When the (111) facet of IrRh3 (Pm-3m) (film 4.4 angstroms in thickness) is calculated with HSE12s (remark: doubtful: it includes the strain energy of another functional's geometry), the surface formation energy is 2.38 J/m^2.
We ran PET-OMat-S (machine-learned potential) on the (100) facet of GaAl2P2Sb (I-4m2) (film 8.0 angstroms in thickness) and found that its surface formation energy is 0.63 J/m^2.
When Sc2Hf2N3 (C2/m) is calculated with PBEsol (remark: without LO-TO splitting), the top zone-centre optical mode is 558 cm^-1.
When an iron substitutional on aluminum (Fe_Al) in Ti3AlC2 MAX phase (site fraction 1/8) is calculated with HSE06, the substitution energy E_sub is 1.78 eV.